| Crystal | Symmetry | Functional | Result |
|---|---|---|---|
| Ca2Ir2Al | Immm, #71 | OFR2 | density of states within about 0.2 eV of the Fermi level 0.426 states/eV per atom |
| Cd6S2Se3Te | Cm, #8 | DFT-HSE06 | volume 28.8 Å³/atom |